Calculated properties

Within DFT (r2SCAN), a neutral tin antisite on the iridium site (Sn_{Ir}) (5-fold site) in Sn2Ir2Ca [P4/nmm] (periodic cell with 30 atoms) is found to have a mean outward shift of the defect site's first shell of neighbours of 0.205 Å and a largest shift of a host atom of 0.803 Å.
A neutral aluminum antisite on the arsenic site (Al_{As}) (next to 3 Al and 1 In) in AlInPAs [R3m] (periodic cell with 32 atoms) was studied in DFT (r2SCAN), where its mean outward shift of the defect site's first shell of neighbours equals 0.067 Å and its largest shift of a host atom equals 0.104 Å.
Within DFT (r2SCAN), a neutral rubidium vacancy (V_{Rb}) in PdRb2F3Br [Amm2] (periodic cell with 28 atoms) is found to have a mean outward shift of the defect site's first shell of neighbours of 0.159 Å and a largest shift of a host atom of 0.331 Å.
A neutral indium vacancy (V_{In}) (site 3 of 4) in ordered InTe0.5Se0.5 [P3m1] (periodic cell with 32 atoms) was studied in r2SCAN+D3(BJ), where its mean outward shift of the defect site's first shell of neighbours equals -0.592 Å and its largest shift of a host atom equals 1.095 Å.
A neutral iron vacancy (V_{Fe}) in Fe6ZrGe6 [P6/mmm] (periodic cell with 39 atoms) was studied in DFT (PBEsol) (remark: not the ground state), where its mean outward shift of the defect site's first shell of neighbours equals -0.062 Å and its largest shift of a host atom equals 0.130 Å.
A neutral magnesium antisite on the platinum site (Mg_{Pt}) in InPtMg2Sr [I4mm] (periodic cell with 25 atoms) was studied in DFT (r2SCAN), where its mean outward shift of the defect site's first shell of neighbours equals 0.198 Å and its largest shift of a host atom equals 0.217 Å.
A neutral tin vacancy (V_{Sn}) in SnRh2Y [P6_3/mmc] (periodic cell with 32 atoms) was studied in DFT (r2SCAN), where its mean outward shift of the defect site's first shell of neighbours equals -0.102 Å and its largest shift of a host atom equals 0.117 Å.
A neutral selenium vacancy (V_{Se}) (site 3 of 4) in TaHf2Se4Te2 [P3m1] (periodic cell with 36 atoms) was studied in r2SCAN+D3(BJ), where its mean outward shift of the defect site's first shell of neighbours equals -0.018 Å and its largest shift of a host atom equals 0.038 Å.
Within DFT (r2SCAN), a neutral S vacancy (next to 2 Pb, 3 Rb and 1 Th) in Rb2ThPbS4 [P2/m] (32-atom cell) is found to have a mean outward shift of the defect site's first shell of neighbours of -0.037 Å and a largest shift of a host atom of 0.342 Å.
A neutral lead vacancy (V_{Pb}) in PbCdRb2 [Cmcm] (periodic cell with 32 atoms) was studied in DFT (r2SCAN), where its mean outward shift of the defect site's first shell of neighbours equals -0.136 Å and its largest shift of a host atom equals 0.210 Å.
Within DFT (r2SCAN), a neutral calcium vacancy (V_{Ca}) in HfCr2CaO6 [R3] (periodic cell with 40 atoms) is found to have a mean outward shift of the defect site's first shell of neighbours of 0.095 Å and a largest shift of a host atom of 0.148 Å.
A neutral magnesium vacancy (V_{Mg}) (next to 1 Hf, 5 Mg and 8 Ni) in Ni4HfMg3 [P4/mmm] (periodic cell with 32 atoms) was studied in DFT (r2SCAN), where its mean outward shift of the defect site's first shell of neighbours equals -0.094 Å and its largest shift of a host atom equals 0.261 Å.